First-principles data

4Ha-niobium diselenide, W at the Nb position (W_Nb) (site 3 of 3), 1 in 12; r2SCAN+D3(BJ) (remark: doubtful); cell parameter along the c axis: 25.33 Å
Ba2SrIn2As2P2 (space group Cm); r²SCAN; computed bandgap: 0.65 eV
Mg4 N8 Ta3 Ti1 (space group R3̄m, No. 166), neutral Mg vacancy (V_Mg) (site 1 of 2), 32-atom cell, from the pure elements; r²SCAN; energy of formation: 1.86 eV
ordered Rb₀.₅K₀.₅Ba₂BiO₅ (space group C2/m, No. 12); PBEsol+D3(BJ); average electron effective mass: 0.62 m_0
Ag1 In3 (space group P6̄m2, No. 187); PET-MAD-S 1.6 (machine-learned potential); average volume per atom: 23.5 Å3/atom
Cu7 Rh1 (space group Fm3̄m, No. 225), neutral Cu antisite on the Rh site (Cu_Rh), 32-atom cell; HSE06; mean density of states in a window of roughly ±0.4 eV centred on EF: 0.246 states/eV per atom
C5 Hf6 (space group R3̄m, No. 166), neutral Hf vacancy (V_Hf) (site 2 of 3), 33-atom cell, C-rich; r²SCAN; energy of formation: 1.62 eV
Sc1 Te2 Y2 (space group P4/mbm, No. 127); r2SCAN+SOC; mean density of states in a window of roughly ±0.4 eV centred on EF: 0.878 states/eV per atom